DFT results

| Formula | Case | Functional | Remark | ν̃_harm [cm-1] |
|---|---|---|---|---|
| α-cristobalite SiO2(101) with 4.9 single silanols per nm² | band of the umbrella of CH3 bonded to C (one mode per cell) at the reacting site after the step O-MoCl4* + AlEt3 → O-MoEtCl3* + AlEt2Cl (earlier: MoCl5 binds at O-H and loses Cl as HCl), 1.6 nm² cell | r²SCAN+rVV10 | such values missed their lab check in r2SCAN+rVV10; the product may have lower forms | 1383 |